## monoclinic Sr5Ge2N6 (C2/c, no. 15)
r²SCAN results
elastic shear modulus: 36 GPa
Young's modulus E: 94 GPa

## cubic Sr3Ga4Al3Ge16 (P-43n, no. 218)
r²SCAN results
ΔHf: -0.19 eV atom⁻¹

## tetragonal Cs2In2Sb2I (I4/mmm, no. 139)
r2SCAN+rVV10 results
ΔHf: -0.79 eV atom⁻¹

## orthorhombic Ge4S5 (Immm, no. 71)
r2SCAN+rVV10 results
net spin moment: 0.00 μB per atom

## CsGd2CuS4 (Cmcm), (001) surface
r2SCAN+rVV10 results
surface energy σ: 0.61 J m-2

## Mg19Zn8N18 (R3m)
r²SCAN results
computed band gap: 0.42 eV

## rhombohedral (SF3)(BF4) (R3, no. 146)
BSE on r2SCAN results
S K-edge linear dichroism: 2.15 Mb
Bethe-Salpeter exciton binding energy Eb of the first S 1s absorption peak: 7.8 eV

## tetragonal LiGaO2 (I-42d, no. 122)
r²SCAN results
net spin moment: 0.00 μB per atom

## hexagonal BaCo2Al9 (P6/mmm, no. 191)
r²SCAN results
ρ: 3.89 g/cc
decomposition energy (negative if stable): -61 meV atom⁻¹
cohesive energy per atom: 4.07 eV atom⁻¹
total DOS at the Fermi energy: 0.13 per eV per atom

## (11-1) monoclinic ordered Cs2Te1.5S1.5 surface (P2_1, no. 4)
r2SCAN+rVV10 results
surface energy σ: 0.26 J m-2

## monoclinic In4Ge4Si4AsP3 (Cm, no. 8)
r2SCAN+rVV10 results
net spin moment: 0.00 μB per atom

## monoclinic SrZn2Sb2 (C2/m, no. 12)
r2SCAN+rVV10 results
net spin moment: 0.00 μB per atom

## orthorhombic GaTeBr (Pnma, no. 62)
HSE06+D3 results
computed lowest direct bandgap: 3.08 eV
ρ: 5.00 g/cc
decomposition energy (negative if stable): 8 meV atom⁻¹
experimental value: GaTeBr (phase not stated): density 4.83 g/cm³

## orthorhombic K2AgAlAs2 (Ibam, no. 72), temperature: 300
Boltzmann equation in PET-MAD, on a structure that the potential relaxed and DFT didn't results
fractional contribution of the wave-like channel to κph at T = 300 K from the BTE using a machine-learning potential (MLP): 15.00 %
four-phonon scattering rate normalized to the total rate for heat-carrying phonons at 300 K (BTE with MLP force constants): 10.0 %
MFP below which phonons contribute 50% of κ_lat at 300 K (ML potential, BTE): 14.9 nm
a-axis lattice thermal conductivity at 300 K (BTE, machine-learned potential): 0.83 W m-1 K-1
MLIP-BTE κl ∥ b at 300 K: 0.69 W m-1 K-1
c-axis lattice thermal conductivity at 300 K from the Boltzmann transport equation with a machine-learned potential: 1.56 W m-1 K-1

## hexagonal MgV2N3 (P6_3/mmc, no. 194), double counting: following, bands: r2scan, kelvin: 600, wavelength: 5000
r2SCAN+DMFT at 600 K with no U on the anions, paramagnetic, from the conductivity under 0.5 eV results
DMFT plasma frequency from the optical conductivity below 0.5 eV: 3.14 eV

## orthorhombic ScPtAl2 (Cmcm, no. 63)
r²SCAN results
net spin moment: 0.00 μB per atom